Task: estimate the r2SCAN+U+rVV10 result for RbAg2MnBr6 (P1).
Answer: magnetization M 0.48 Bohr magnetons per atom

Q: What does DFT-r2SCAN give for CeNi4Cd (F-43m)?
A: The bare Drude plasma energy is 1.56 eV, the lowest plasmon frequency is 9.27 eV, the localized surface plasmon resonance quality factor −ε1/ε2 at 633 nm is 0.11, the solar absorptance αs (opaque) is 39 %, the luminous transmittance of a 10 nm thick film is 19 % and the average interband ε₂ between 800 and 2500 nm is 52.

Q: What does DFT-r2SCAN give for K3V(O2)4 (I-42m)?
A: The V/N is 14.2 Å^3/atom.

Q: What does DFT-r2SCAN give for MgZrIr4Zn2 (P4/mmm)?
A: The V/N is 14.8 Å^3/atom.

Q: What does r2SCAN+rVV10 give for C10H18O7 (P21)?
A: The average Bader charge of C is 0.56 e, the average Bader charge of H is 0.15 e and the average Bader charge of O is -1.17 e.

Task: estimate the DFT-r2SCAN result for K3Ac3NpO8 (R-3m).
Answer: DOS effective mass md* of the conduction band 4.2 m0, electron effective density of states (Nc) at 300 K 2.2e+20 per cm³, splitting between the lowest CB and the next like-spin CB 0.07 eV, separation between the spin-up and spin-down conduction band minima 0.17 eV, hole eff. mass 24 m0 and mdh* 16 m0

Q: What does DFT-r2SCAN give for CaY2SnN (P4/mmm)?
A: The DOS(EF) is 0.39 per eV per atom.

Q: What does DFT-r2SCAN give for ZrTi2Sb3 (Pmc21)?
A: The average Bader charge of Zr is 1.41 e, the average Bader charge of Ti is 1.20 e and the average Bader charge of Sb is -1.27 e.

Task: estimate the DFT-r2SCAN result for BaSr2Al5 (P63/mmc).
Answer: ε2^inter(3 eV) 12 and ε2^inter(5 eV) 4.2

Q: What does r2SCAN+rVV10 shifted to the HSE06 gap give for RbAgThCl6 (P-31c)?
A: The n(0) is 1.67, the electronic part of the relative permittivity (εel) is 2.78, the index of refraction at 589 nm is 1.69, the birefringence Δn at long wavelengths is 0.013, the optical birefringence at 589 nm is 0.015 and the reciprocal dispersive power is 41.

Q: What does r2SCAN+U give for Li4FeTaO6 (C2)?
A: The heat of formation is -2.49 eV per atom.

Task: estimate the r2SCAN+rVV10 result for RbLaHgSe3 (Cmcm).
Answer: Rb-site Vzz -0.31 ×10²¹ V/m², EFG asymmetry parameter η at the Rb site 0.51, Rb NQCC (absolute value) 0.989 MHz, highest NQR transition frequency for Rb 0.516 MHz, La-site Vzz 4.74 ×10²¹ V/m² and EFG asymmetry parameter η at the La site 0.54

Task: estimate the r2SCAN+rVV10 result for AuSn3As (C2/m).
Answer: V/N 27.7 Å^3/atom

Q: What does DFT-r2SCAN give for Sc3Co8Zn (R3m)?
A: The magnetic moment on the zinc atom is -0.06 Bohr magnetons.

Task: estimate the DFT-r2SCAN result for ZrNi2Ir (Pmmn).
Answer: magnetic moment on the zirconium atom -0.07 Bohr magnetons, magnetic moment on the nickel atom 0.32 Bohr magnetons and magnetic moment on the iridium atom 0.16 Bohr magnetons

Q: What does r2SCAN shifted to the HSE06 gap give for bismuth zinc titanate (Bi2ZnTiO6) (Amm2)?
A: The n(0) is 2.22, the electronic part of the relative permittivity (εel) is 4.93, the index of refraction at 589 nm is 2.29, the birefringence Δn at long wavelengths is 0.182, the optical birefringence at 589 nm is 0.202 and the reciprocal dispersive power is 23.